Computed values

| formula | system | functional | remark | hydrogen-to-deuterium isotope effect on the forward reaction rate at 125 °C | hydrogen-to-deuterium isotope effect on the forward reaction rate at 400 °C |
|---|---|---|---|---|---|
| regular Si-Si bond near the SiO2/relaxed Si0.5Ge0.5(001) interface | 0.7 Å into the Si0.5Ge0.5 from interface 2, total charge +1, reaction: Si-H-Si → Si-Si + H on a nearby anion | r2SCAN + harmonic transition-state theory | one path at one site in one model; only H's modes are counted; no tunnelling; not checked against measurements | 2.1 | 1.7 |